Calculated properties

| Formula | Space group | Case | Functional | Remark | Average electron effective mass [m0] | experiment |
|---|---|---|---|---|---|---|
| cubic PbTiO3 | Pm-3m | - | r²SCAN+rVV10 | doubtful | 0.70 | - |
| zinc-blende boron phosphide | - | - | DFT (r2SCAN) | - | 0.30 | electron mass = 0.67 m_e (zincblende, 300 K) |
| GeSnO4 | Cmmm | - | PW91 | - | 0.19 | - |
| Al3 As2 B1 P1 Sb1 | Amm2 | - | DFT-PBE | doubtful | 0.25 | - |
| ScCu2InO4 | C2/m | - | DFT (LDA) | - | 0.49 | - |
| yttrium scandium aluminum nitride Y2Sc5AlN8 | P4/mmm | - | DFT (r2SCAN) | - | 0.25 | - |
| Pb6ZnTe7 | R-3m | - | DFT (r2SCAN) | - | 0.14 | - |
| indium gallium nitride InGaN2 | P3m1 | - | DFT-PBEsol | - | 0.05 | - |
| barium calcium titanium oxide BaCaTi2O6 | Amm2 | under biaxial strain of -1.5% in the (001) plane | DFT-PBE | - | 0.77 | - |
| Pb6 S5 Se1 | P-3m1 | under biaxial strain of +3% in the (0001) plane | revPBE | - | 0.17 | - |
| CaCl2 (calcium chloride) | R-3m | - | LDA+SOC | - | 0.89 | - |
| sodium tantalum niobium oxide Na2TaNbO6 | P4/mmm | under +3.38% shear between [001] and [100] | DFT-PBEsol | doubtful | 0.40 | - |
| Ge1 Hf1 N8 Si3 Sn1 | Pm | - | DFT-PBEsol | - | 0.37 | - |
| hafnium zirconium oxide HfZr3O8 | Immm | - | DFT-PBE | doubtful | 0.83 | - |
| barium strontium titanium oxide Ba2SrTi3O9 | Cmmm | -1.6% [100] uniaxial strain | DFT (r2SCAN) | doubtful: the result may have an error that comes from the set-up or the analysis | 0.63 | - |
| cadmium zinc tungsten oxide CdZnW2O8 | P2 | uniaxial [100] strain of +2.4%, laterally clamped | DFT-PBEsol | doubtful | 1.78 | - |
| Ge1 O4 Si1 | P321 | under biaxial strain of +2% in the (0001) plane | DFT-PBEsol | - | 0.59 | - |
| GaAlO3 | R-3 | at 4.5 GPa | DFT-PBEsol | - | 0.33 | - |
| SiSe2 (silicon diselenide) | Ibam | -1.2% [001] uniaxial strain | PBE+D3 | - | 0.72 | - |
| α-germanium monosulfide | - | under biaxial strain of +1.2% in the (100) plane | rev-vdW-DF2 | doubtful | 0.28 | - |
| As1 Ga6 P5 | Cm | - | DFT (LDA) | doubtful | 0.22 | - |
| Y2TiSiO7 | Cm | - | DFT-PBEsol | - | 2.85 | - |
| scandium yttrium nitride ScYN2 | P2/m | - | DFT (r2SCAN) | doubtful | 0.21 | - |
| Pb5S2Se2Te | I-4m2 | - | DFT (r2SCAN) | - | 0.58 | - |